| compound | space group | functional | scandium 3d occupation number per atom | occupied Sc 3d band centre relative to EF [eV] | ruthenium 4d occupation number per atom | occupied Ru 4d band centre relative to EF [eV] | zinc 3d occupation number per atom | occupied Zn 3d band centre relative to EF [eV] |
|---|---|---|---|---|---|---|---|---|
| Sc2Ru5ZnB2 | P4/mbm, #127 | r2SCAN | 1.8 | -2.21 | 7.4 | -2.33 | 9.9 | -6.97 |